DD-RSH-CAM with spin-orbit coupling gives AlLuCs2O4 [I-4, No. 82] a computed E_g of 6.9 eV. DFT-PBE gives Hg3Nb2S2Cl12 [R-3m] a computed E_g of 2.3 eV.